First-principles data

[r2SCAN+D3] Ag6Mo10O33 (P-1): lattice constant a = 7.506 Å, b lattice parameter = 8.119 Å, lattice parameter c = 11.222 Å, lattice angle α = 83.21 °, beta = 77.37 °, lattice angle γ = 74.42 °
[B3LYP] NaI (Fm-3m): calculated minimum direct energy gap = 4.91 eV; vs expt.: band gap = 5.8 eV